compound  system  method  remark  result
single Ta atom on freestanding 1H-MoSe₂ monolayer with an Se divacancy formed by removing the top and bottom Se atoms of one column  -  HSE06+rVV10 on r²SCAN+rVV10 geometries  not checked against measurements; leaving the opening costs more  out-of-plane migration barrier through the layer from the landing site 1.77 eV
(111) surface of cubic bixbyite In₂O₃, initially clean, following adsorption of 10.1 HBr nm⁻²  removal of one surface atom as H2O(g), surface area of 1.78 nm² per cell  RPBE//r²SCAN+rVV10  not checked against measurements; a rebuilt layer, which a real surface needn't reach; an upper bound  removal energy at the easiest site found, with any ligands taken from the surface 0.64 eV
Si dangling bond (backed by two N and one O) with added H near the interface of SiO2 on Si3N4  a-Si₃N₄ side of interface 2, d = 0.7 Å  DFT-r2SCAN  one site in one model; this method missed its lab check  equilibrium Si-H bond length, charge state 0 1.460 Å; harmonic Si-H stretching-mode wavenumber (q = 0) 2348 cm-1; anharmonic Si-H stretch wavenumber, charge state 0 2284 cm-1; harmonic Si–²H stretching frequency, charge state 0 1689 cm-1; anharmonic Si-D stretch wavenumber at charge state 0 1656 cm-1
added Al atom in a-Zr₄₁Si₁₁N₄₈  relaxation started from the biggest holes in the network, averaged over sites  DFT-r2SCAN  a learned potential made the glass  Bader charge of Al at the transition state of the easiest hop 1.67 e; V_Bader(Al) at the lowest-barrier saddle point 9.3 Å3; magnetic moment on Al at the transition state for the lowest-energy-barrier hop 0.0 Bohr magnetons; closest-atom distance from Al at the transition state of the lowest-barrier diffusion hop 1.92 Å